compound & symmetry & system & theory & remark & result \\
\hline
zinc-blende GeSi & - & Ag-on-Ge substitution & r2SCAN with HSE06 band edges & less sure for a partly filled d or f shell; a charge may not be stable & (1−/2−) defect level above the top of the valence band 0.97 eV; (1−/2−) defect level below the bottom of the conduction band 0.12 eV \\
elementary step TaHI$_{4}$* + * → TaI$_{4}$* + H* on Al$_{3}$Ta(110) with Al termination & - & - & r2SCAN+rVV10//rev-vdW-DF2 & this method puts whole depositions too far uphill & reaction energy for separately adsorbed reactants and products 0.21 eV \\
ZnO (P63mc) with Sn on 1.39% of the Zn sites (5.9×10²⁰ cm⁻³) & - & periodic array of neutral dopants, at the undoped r2SCAN lattice, no spin-orbit coupling & r2SCAN meta-GGA & not checked against measurements; its carriers just fill a band of the ordered array, and might be free in a random alloy & VBM shift upon doping, with host-core alignment -0.015 eV; spectral weight retained by the valence band edge 98 %; tin character of the valence band edge 0.0 %; shift of the conduction band minimum on doping, referenced to the host atomic cores -0.248 eV; unfolded spectral weight of the conduction band minimum 85 %; Sn contribution to the conduction band minimum 8.6 % \\
amorphous InGaZnO$_{4}$ quenched at 3 K/ps & - & In atom (neighbours O at 2.07, 2.09, 2.12 and 2.26 Å; nearest metal Ga at 2.81 Å; 2.02 Å from the defect) at an O vacancy holding one H (charge 0; as H on metal; the missing O was bonded to 2 In, 1 Ga and 1 Zn; nearest metals Zn at 1.9 Å, Ga at 1.9 Å, In at 2.0 Å, In at 2.4 Å and Zn at 3.2 Å) & LAK on r2SCAN geometries & a learned potential made the glass; it may ionize in a larger cell; this form is never the stable one in HSE06 & local s spin magnetization inside the PAW sphere 0.049 electrons; atomic p spin population (PAW sphere) 0.058 electrons; atomic d spin population ρ$_{d}$ within the PAW radius 0.013 electrons \\
HfCl4 adsorbed on bare Si(111), with adatoms and rest atoms (2×2) & - & coverage 0.65 per nm², intact & HSE06-D3//r2SCAN+rVV10 & the same calculation in r2SCAN+rVV10 missed its lab check; partly dissociated, with a bond stretched by over 18%; at best metastable, as a reacted form is lower in r2SCAN+rVV10 & adsorption energy, negative when adsorption is favourable -1.60 eV \\
P6_3mc ZnO with a substitutional Sb_Zn concentration of 5.9×10²⁰ cm⁻³ (1.39% of Zn sites) & - & ordered neutral dopants, r2SCAN lattice parameters of the pristine host, site symmetry 3m, spin-orbit coupling neglected & TASK on r2SCAN geometries & not checked against measurements; another form is close in energy, and other methods may prefer it & electron–dopant scattering potential (rms matrix element × cell volume) for states 0.40 Å⁻¹ apart and 0.54 eV from the band edge 180 eV Å³ \\
monoclinic ZrO$_{2}$ & - & Nb–H defect pair (Nb$_{\mathrm{Zr}}$–H$_{\mathrm{i}}$), charge -1, C1 symmetry, local vibrational mode: the highest of 3, mainly a stretch of Nb-H & r2SCAN meta-GGA & - & mode frequency (harmonic) 1732 1/cm; wavenumber ν̃ in the harmonic approximation for ²H on the defect's H site 1235 1/cm \\
RhGe$_{4}$ & P3$_{1}$21, #152 & crystal structure from r2SCAN & HSE06 + Boltzmann transport with a constant mean free path & not checked against measurements & transverse ordinary magnetoresistance Δρ/ρ$_{0}$ (three-axis mean, B × mean free path = 100 T·nm) 2.2 %; transverse ordinary magnetoresistance Δρ/ρ$_{0}$ (three-axis mean, B × mean free path = 1000 T·nm) 83 %; orbital contribution to the longitudinal magnetoresistance at Bλ = 100 T nm, averaged over x, y and z 1.4 %; orbital contribution to the longitudinal magnetoresistance at Bλ = 1000 T nm, averaged over x, y and z 47 % \\
EtOH adsorbed on fluorinated monoclinic HfO2(001), with 7.6 bridging F per nm² & - & coverage 0.95 per nm², intact & r2SCAN+rVV10 & one of several forms of this termination; the surface is metastable, as it has a lower form & net QTAIM charge of the adsorbate 0.07 e; ΔE$_{vac}$ on adsorption -0.75 eV \\
P42/nmc-phase ZrO$_{2}$ whose cation sites are 12.5% V and whose anion sites are 6.25% N & - & zero external stress, random alloy modelled by one Zr$_{28}$V$_{4}$O$_{60}$N$_{4}$ SQS & r2SCAN+rVV10 & the tetragonal cell is distorted, and is tetragonal only on average & mean V charge state from Bader partitioning, positive for electron loss 2.21 e; mean Zr charge state from Bader partitioning, positive for electron loss 2.69 e; mean O charge state from Bader partitioning, positive for electron loss -1.32 e; mean N charge state from Bader partitioning, positive for electron loss -1.28 e \\
alpha-quartz SiO2 & P3221 & C on Si's site next to a vacancy of Si, charge -4, C1 symmetry, local vibrational mode: the highest of 2, mainly a stretch of O-C & RPBE at r2SCAN's lattice & its lab check passed, but had no case like this; the structure may be metastable in r2SCAN & mode frequency (harmonic) 1735 1/cm \\
β-Si$_{3}$N$_{4}$ & P6$_{3}$/m, #176 & Ta at an interstitial site, defect charge +2, electron spin 3/2, point symmetry ~S$_{6}$ & DD-PBE0 on HSE06 geometries & - & total spin population on the N atoms 0.52 electrons; total spin population on the Si atoms 0.24 electrons; total spin population on the Ta atoms 2.24 electrons \\
initially clean anatase TiO$_{2}$(101) after adsorption of 5.2 HF/nm² & - & removal of one surface atom as H2O(g), 1.16 nm^2 surface supercell & RPBE//r2SCAN+rVV10 & not checked against measurements; an upper bound & ΔE$_{rem}$ (minimum over sites found, any ligands supplied by the surface) 0.63 eV \\
the gas-phase ion-pair formation e⁻ + SiH2I2 → SiHI2⁺ + H⁻ + e⁻ & - & - & B2GP-PLYP-D3(BJ)//ωB97X-D3(BJ) & not checked against measurements & thermodynamic threshold (T = 0 K) 10.38 eV \\
clean (0001) surface of ruthenium & - & reaction RuO4 → RuO3* + O* at a full inhibitor layer of (dimethylamino)trimethylsilane (bound by SiMe3(NMe2) → SiC5H14N* + ½ H2; 1.9 per nm²), less one molecule per cell,, simulation cell cross-section 1.57 nm² & r2SCAN+rVV10 & an unconfirmed saddle & Bader charge of the reacting O atom at the transition state -0.97 e \\
Zn grown pseudomorphically on Fe(100) & - & - & DFT (PBEsol) & the same calculation in r2SCAN+rVV10 missed its lab check on wetting & wetting energy per atom for monolayer 1 (relative to unstrained bulk metal, negative if wetting is favorable) -0.89 eV; incremental formation energy per atom of layer 2 vs. unstrained bulk metal 0.05 eV; incremental formation energy per atom of layer 3 vs. unstrained bulk metal 0.08 eV; areal energy cost of depositing the first monolayer from the bulk metal (negative if favorable) -1.84 J/m²; E$_{b}$(1 ML) = (E$_{slab}$ + N E$_{atom}$ − E$_{ML}$/slab)/N 2.47 eV \\
w-GaN:Er with Er at 41.7% of cation sites & - & zero pressure, single Ga$_{28}$Er$_{20}$N$_{48}$ SQS realization, uniform (no nucleation or domain walls) switching through the layered hexagonal structure & DFT-LDA & the same calculation in r2SCAN+rVV10 missed its lab check; real films switch at far lower fields & homogeneous-switching coercive field from the path's steepest slope, forward 16.6 MV/cm; intrinsic coercive field from the maximum slope of the switching path, backward 18.8 MV/cm \\
amorphous phase of In-Ga-Zn-O with 5:1:3 cation stoichiometry & - & O atom (bonded to 1 In, 1 Ga and 2 Zn; 2.86 Å from the defect) at an O vacancy (charge +2; the missing O was bonded to 2 In, 1 Ga and 1 Zn; nearest metals In at 2.3 Å, In at 2.3 Å, Zn at 2.5 Å, Ga at 2.9 Å and In at 3.3 Å) & LAK on r2SCAN geometries & such values missed their lab check; a learned potential made the glass; the structure isn't a minimum in HSE06; includes a lasting rearrangement of the glass & C_Q(¹⁷O) 2.89 MHz \\
3C-SiC (F-43m) with B on 3.12% of the C sites (1.5×10²¹ cm⁻³) & - & periodic array of neutral dopants, at the undoped r2SCAN lattice, no spin-orbit coupling & HSE06 on r2SCAN geometries & not checked against measurements; its carriers are neither clearly free nor bound & shift due to doping of the lowest-lying minority-spin state of the split conduction band minimum (CBM) 0.054 eV; spectral weight carried by the lowest level split from the bottom of the conduction band, for minority spin 67 %; doping-induced shift of the second-lowest level of the split conduction band edge (minority spin) 0.102 eV; spectral weight of the second-lowest CBM-derived level (minority spin) 33 % \\
MoO(NH)(OH)Cl* → Mo(NH)(OH)Cl* + O* on the Mo/N-terminated β-Mo$_{2}$N(001) surface & - & - & rev-vdW-DF2 & the program warned about an electronic state & Mo-O separation at the saddle point for the dissociating bond 3.68 Å; magnitude of the imaginary frequency at the transition state in the rigid-slab approximation 80 1/cm; net adsorbate charge at the transition state from Bader analysis -1.59 e; ZPE correction to E$_{a}$,fwd -0.03 eV \\
an isolated pair of neutral O and As atoms & - & lowest electronic state found, classical scattering by the repulsive part of the potential, As striking O at rest, by laboratory energy & scalar-relativistic r2SCAN & not checked against measurements & S$_{n}$ at 568 eV 406 eV Å²; S$_{n}$ at 1705 eV 720 eV Å²; S$_{n}$ at 5683 eV 1120 eV Å²; S$_{n}$ at 17049 eV 1500 eV Å² \\
*AlHCl$_{2}$ → *AlHCl + *Cl over W(110) & - & - & harmonic transition-state theory on optB88-vdW//rev-vdW-DF2 & the same calculation in rev-vdW-DF2 missed its lab check on barriers & log10(k$_{f}$/s⁻¹) at 200 °C 12.3; log10(k$_{f}$/s⁻¹) at 300 °C 12.4; log10(k$_{f}$/s⁻¹) at 400 °C 12.4; log10 k$_{b}$ (s⁻¹ per site, unit coverages) at 300 °C 9.6; log10 γ at 300 °C, γ = reaction probability per gas-surface collision 0.0 \\
pristine molybdenum (110) substrate & - & Ru atom (bonded to 7 C, and to Mo of the surface) of intact adsorbed tricarbonyl(1,3-cyclohexadiene)ruthenium, coverage = 0.89/nm2 & r2SCAN on r2SCAN+rVV10 geometries & - & Bader effective charge of ruthenium in the ground state 0.60 e; Q$_{Bader}$ of Ru (final state, incl. core-hole charge) 0.21 e; increase in the adsorbate's Bader electron population with the core hole (an overestimate of the charge transfer) 0.94 \\
gas-phase dissociative ionization e⁻ + RuCpMe(CO)2 → RuCp(CO)2 + CH3⁺ + 2 e⁻ & - & - & B2GP-PLYP-D3(BJ)//ωB97X-D3(BJ) & not checked against measurements & thermodynamic threshold (T = 0 K) 12.20 eV \\
Ge–Si bond cleavage in GeH$_{2}$(SiH$_{3}$)-SiH$_{3}$ (SiGe cluster model) by HF$_{2}$⁻ and NH$_{4}$⁺ in aqueous solution & - & direct mechanism with no adduct intermediate, 3 additional explicit waters, preformed etchant complex at 1 mol/L & B3LYP-D4/C-PCM & this method missed its lab check; ωB97M-V's barriers for Ge and SiGe are far above those from measured etch rates & ΔG at 25 °C from the lower to the upper of the two points defining the ωB97M-V barrier 175.1 kJ/mol \\
Ag & Fm-3m, #225 & freestanding 0.48-nm-diameter nanowire oriented along the [110] direction, 3 atoms in one repeat length & r2SCAN meta-GGA & - & average relaxation-induced bond strain with respect to the ideal as-cut geometry -2.6 %; max. NW cross-sectional width (nucleus to nucleus) 2.9 Å \\
Zr-doped wurtzite AlN with Zr on 6.25% of cation sites and charge-compensating vacancies on 2.08% of cation sites & - & (0001) film, +2% biaxial strain, one Al$_{44}$Zr$_{3}$N$_{48}$ SQS & r2SCAN+rVV10 & not checked against measurements & √(C$_{33}$^D/ρ) 9.77 km/s \\
H-covered 4H-SiC(11-20) & - & neutral Al atom on Si's site, periodic surface cell, 1.07 nm² & r2SCAN+rVV10 & - & Bader charge of the Al atom (in the top atomic layer) 2.36 e; Bader charge of the Al atom (in the second atomic layer) 2.39 e; Bader charge of the Al atom (in the third atomic layer) 2.40 e; Bader charge of the Al atom (in the fourth atomic layer) 2.40 e; Bader charge of the Al atom (in the fifth atomic layer) 2.40 e; Bader charge of the Al atom (in the top atomic layer, without that site's H) 2.32 e \\
cubic AlSb & - & W at an interstitial site & r2SCAN+rVV10 with HSE06 band edges & a lower state may be missing; such peaks were too low in GaN & photoluminescence peak energy for radiative recombination of a conduction-band electron with the defect in charge state +1 0.98 eV \\
otherwise H-covered AlN(0001) & - & reaction NH2* + H* → NH* + H2(g) (elimination from an adsorbed fragment; the group's H leaves with the other site's H) at two neighbouring top atoms (Al-NH2 and Al-H), H on three top atoms in four, 1.00 nm² cell & transition-state theory on ωB97M-V//r2SCAN+rVV10 & not checked against measurements; the surface rearranged as it relaxed & log10[k(1100 °C)/s⁻¹] 7.6; log10[k(1350 °C)/s⁻¹] 8.4; log10[k(1600 °C)/s⁻¹] 9.1 \\
gaseous TaCl4(SMe) & - & name: tetrachloro(methanethiolato)tantalum & PBE0-D3(BJ)//ωB97X-D3(BJ) & not checked against measurements & vertical IE 9.61 eV; adiabatic IE 8.69 eV; EA_v 2.15 eV; adiabatic electron affinity (EA_a) 2.41 eV; VDE of the anion 2.66 eV \\
gas-phase reaction cyclo[C(CH(CH3)2)CH2CH2CH(CH3)CH2CH] → cyclo[C(C(CH2)(CH3))CH2CH2CH(CH3)CH2CH] + H2 & - & - & ωB97M-V//PBE0-D3(BJ) & not checked against measurements & enthalpy change for the reaction at 298 K 113.6 kJ/mol \\